Simulation summary

HSE06 ΔSCF on r²SCAN+rVV10 geometries predicts that a surface C atom (bonded to 3 H, and to C of the adsorbate; 1.4 Å below the adsorbate-free surface's top heavy atom) beside reacted hexafluoroacetylacetone (enol) (turned into C6H5F6O2 (with CH3 from the slab, on Si)) on α-cristobalite SiO2(101) surface with 2.4 OSi(CH3)3 and 2.4 OH groups per nm² (areal coverage of 0.61 per square nanometer) (remark: its lab check passed, but had no case like this; one of several forms of this termination; other products may be lower) has a C 1s binding energy (referenced to the vacuum level of the adsorbate-free surface, calibrated to one measured line) of 289.73 eV.